r2SCAN+rVV10 gives ZnTi2GeS6 [Pm] a mean atomic volume of 21 A^3/atom.